Within r2SCAN+rVV10, BiSc3S6(20-1) surface (space group P2_1/m) is found to have an E_vac − E_VBM of 5.43 eV.
Within r2SCAN+rVV10, a (001)-oriented surface of MnOCl (manganese(III) oxychloride) (space group P2_1/m) is found to have an E_vac − E_VBM of 7.17 eV.
Within DFT-r2SCAN, Na3GaS3(10-2) surface (space group P2_1/c) is found to have an E_vac − E_VBM of 4.76 eV.
LuRuO4(11-1) surface (space group P2_1/c) was studied in DFT-r2SCAN, where its E_vac − E_VBM equals 6.04 eV.
ordered Ba0.5Ca0.5O2(110) surface (space group P-1) was studied in DFT-r2SCAN, where its E_vac − E_VBM equals 3.97 eV.
Within r2SCAN+rVV10, CsCu2TaSe4(010) surface (space group Ama2) is found to have an E_vac − E_VBM of 4.20 eV.
Within DFT-r2SCAN, CsCeS2(10-14) surface (space group R-3m) is found to have an E_vac − E_VBM of 2.73 eV.
Within DFT-r2SCAN, YBi3O6(111) surface (space group Ia-3) is found to have an E_vac − E_VBM of 5.06 eV.
Within r2SCAN+rVV10, Al2TeS2(110) surface (space group I4_1md) is found to have an E_vac − E_VBM of 5.62 eV.
Within DFT-r2SCAN, K2PbIn2O6(001) surface (space group C2/m) is found to have an E_vac − E_VBM of 2.65 eV.
BaMgBiF(102) surface (space group P4/nmm) was studied in r2SCAN+rVV10, where its E_vac − E_VBM equals 3.50 eV.
Within r2SCAN+rVV10, PbSb2O6-type calcium metaantimonate(0001) surface is found to have an E_vac − E_VBM of 5.68 eV.
Within DFT-r2SCAN, Y2Mo4O15(100) surface (space group P2_1/c) is found to have an E_vac − E_VBM of 8.42 eV.
Within DFT-r2SCAN, ordered Ga0.5Al0.5P(112) surface (space group P-4m2) is found to have an E_vac − E_VBM of 5.77 eV.
Within DFT-r2SCAN, Ca5Ta4O15(0001) surface (space group P-3c1) is found to have an E_vac − E_VBM of 5.66 eV.
Within DFT-r2SCAN, KCd4As3(10-14) surface (space group R-3m) is found to have an E_vac − E_VBM of 3.88 eV.